DFT results

AlGaPd (100) [I4mm], film 5.0 angstroms in thickness; hybrid DFT (HSE06); work function 4.63 eV
YZrCo2 [P4/mmm]; PBEsol+DMFT; largest screened d-shell local moment in the paramagnetic phase 0.469 Bohr magnetons; maximum instantaneous local moment of a d shell 1.504 Bohr magnetons